Mg at the Σ9 (114)[1-10] symmetric tilt grain boundary in bcc W, one solute atom per 0.85 nm² by DFT (r2SCAN) (remark: not checked against measurements) => free-surface segregation energy from a substitutional site in bulk W (negative if bound) (solute left where the cleavage finds it) -2.44 eV